Computed values

## gaseous CF2ClCFCl
ωB97M-V//ωB97X-D3(BJ) results
remark: not checked against measurements
adiabatic ionization energy: 8.62 eV

## gaseous SnCl4(py), name: tetrachloro(pyridine)tin
B2GP-PLYP-D3(BJ)//ωB97X-D3(BJ) results
remark: not checked against measurements; DFT may falsely share the charge between the ion's pieces
adiabatic ionization energy (the cation is in loosely held pieces): 9.44 eV

## gaseous GeH(iBu), name: hydrido(isobutyl)germanium
ωB97M-V//ωB97X-D3(BJ) results
remark: not checked against measurements
adiabatic ionization energy: 7.87 eV

## gaseous CoMe2, name: dimethylcobalt
r2SCAN-D4//ωB97X-D3(BJ) results
remark: not checked against measurements
adiabatic ionization energy: 7.40 eV
vertical electron affinity: 1.19 eV
adiabatic electron affinity: 1.53 eV
anion vertical detachment energy: 1.54 eV